Simulation summary

Compound; System; Theory; Remark; Result
acid ionization [MoOCl(OH)₂(H₂O)₂](aq) ⇌ H⁺(aq) + [MoOCl(OH)₃(H₂O)]⁻(aq); -; PBE0-D3(BJ)/SMD//B3LYP-D4 with no outer waters and a literature proton hydration energy; "the same calculation in ωB97M-V/SMD missed its lab check; the method's mean absolute error on like measurements is 4.1 log units"; pKa at 25 °C 4.3
SiI₂(a) → SiI(a) + I(a) on Si-terminated C54-TiSi₂(111) with 17.6 atoms/nm² of predeposited Si; 1.36 nm² surface supercell; r2SCAN+rVV10//rev-vdW-DF2; "not checked against measurements; the surface itself rearranges; the layer rearranges into a lower form than its reference; the layer has a lower arrangement that the search missed; the search may have missed a lower arrangement of the layer"; reaction energy (each species adsorbed separately) -0.45 eV
gas-phase dissociative electron attachment e⁻ + NC4H8 → C4H7N (SMILES C1=NCCC1) + H⁻; parent molecule: the neutral radical of the pyrrolidino ligand; PBE0-D3(BJ)//ωB97X-D3(BJ); not checked against measurements; thermochemical threshold energy at 0 K 0.79 eV
a free-standing (010) film of 6 cation layers cut from polar orthorhombic (Pca21) ZrO2; polar axis c, with 1 × (O replaced by NH) on each face per 27 Å² cell; r2SCAN on r2SCAN+rVV10 geometries; "not checked against measurements; sensitive to the arrangement of H"; magnitude of the difference between its faces' vacuum levels 0.00 eV